{"formula": "Cd3Te4Zn", "sg": "Pm-3m, #221", "xc": "r2SCAN", "volume [Å³ per atom]": 27}
{"formula": "Bi3BrO4", "sg": "P4/mmm, #123", "xc": "LAK", "hole mass (harmonic mean over directions) [m_e]": 3.114}
{"formula": "Sb2SeS2", "case": "sheet", "xc": "HSE06@PBE", "calculated smallest direct gap [eV]": 1.809}
{"formula": "Ag3CoNi4", "sg": "P4mm, #99", "xc": "PBEsol", "net magnetic moment [μB per atom]": 0.5}
{"formula": "Na2ZrSO6", "sg": "R-3", "xc": "MACE-MPA-0 (machine-learned potential)", "bulk modulus [GPa]": 160}
{"formula": "GaSc", "sg": "Pnma, #62", "xc": "r2SCAN+SOC", "formation energy [eV per atom]": -0.7}
{"formula": "MgMoO4", "sg": "P4/nbm", "xc": "r2SCAN", "formation energy [eV per atom]": -2.4, "experiment": "MgMoO4 (C2/m): formation enthalpy -1401.2 kJ/mol (298 K)"}
{"formula": "As3Nb2P3Ta3V", "sg": "C2, #5", "case": "+1.5% uniaxial strain along [001]", "xc": "PBEsol", "volume [Å³ per atom]": 16}